Simulation summary

At the PBEsol level, rock-salt TiN (#225) shows a D(E) averaged from about 0.2 eV below to about 0.2 eV above E_F of 0.404 states/eV per atom and a Fermi-surface average of v_F of 7.327 10⁵ m/s.
At the WC level, a (100) film of TaWMo (about 8 Å thick (on the ordered crystal's own axes)) shows a D(E) averaged from about 0.2 eV below to about 0.2 eV above E_F of 0.981 states/eV per atom.
According to r2SCAN, Au3In (#59) has a D(E) averaged from about 0.2 eV below to about 0.2 eV above E_F of 0.293 states/eV per atom.
According to LDA, the (11-20) surface of MnBi (P63/mmc) (8.4 Å film) has a D(E) averaged from about 0.2 eV below to about 0.2 eV above E_F of 0.729 states/eV per atom, a spin polarization around the Fermi energy of -2.81 % and a largest atomic spin magnetic moment of 3.489 μ_B.